First-principles data

formula & space group & system & theory & min. optical phonon freq. at Γ (imag. as negative) [1/cm] \\
\hline
orthorhombic Mo2P4ReTa & Pmm2 & - & MACE-MPA-0 (machine-learned potential) & 63.22 \\
orthorhombic NbV & Cmmm & - & DFT (PBE) & 140.8 \\
SnTiS4 & P-3m1 & - & PBE+D3(BJ) & 32.13 \\
trigonal BInNP & P3m1 & at 4 GPa & PBE+D3 & 129.0 \\
Mn2Fe2PdNi3 & P4mm & - & PET-OMat-S (machine-learned potential) & 73.61 \\
fluorite-type CoSi2 & Fm-3m & +2.4% uniaxial strain along [111] & CHGNet 0.3.0 (machine-learned potential) & -127.4 \\
orthorhombic B2C2InMg & Pmm2 & - & PET-OMat-S (machine-learned potential) & -86.89 \\
trigonal MgN2Sn & P3m1 & - & PET-OMat-S (machine-learned potential) & 128.9 \\
tetragonal SeZn & P4/nmm & -1.5% biaxial strain in the (001) plane & PET-MAD-S 1.6+D3(BJ) (machine-learned potential) & 92.69 \\
4H-GeC & P63mc & -1% biaxial strain in the (0001) plane & GFN1-xTB (tight binding) & 100.3 \\
tetragonal Ge2Ni2Th & I4/mmm & -0.75% biaxial strain in the (001) plane & DFT (PBEsol) & 52.51 \\
monoclinic CO6Sn2 & C2 & - & r2SCAN meta-GGA & 80.80 \\